Compound & Case & Method & Remark & Harmonic vibrational frequency of the band's lowest mode [1/cm] & Position of the band's highest-lying mode in the harmonic approximation [1/cm] \\
\hline
α-quartz SiO2(0001) slab with geminal silanols at 9.7 per nm² & band of the antisymmetric C-H stretch of CH3 bonded to Si (6 modes per cell) at the reacting site after the step O-H* + SiMe3(NMe2) → O-SiMe3* + HNMe2, cell covering 1.4 square nanometres & r²SCAN+rVV10 & such values missed their lab check in r2SCAN+rVV10; the product may have lower forms & 3091 & 3115 \\